At the Boltzmann equation in the hybrid HSE06 level, Al5CoO18Te3 [#35] (temperature: 300) shows a direction-averaged lattice thermal conductivity κ_lat at 300 K from the HSE06 phonon BTE of 29.20 W/(m·K), a lowest principal lattice thermal conductivity (LTC) at 300 K from an HSE06 phonon BTE calculation of 27.92 W/(m·K), a max/min LTC anisotropy at 300 K (DFT-HSE06 + BTE) of 1.07 and a HSE06 mean relative line width of the phonon modes at 300 K from the Peierls-Boltzmann equation of 0.58 %.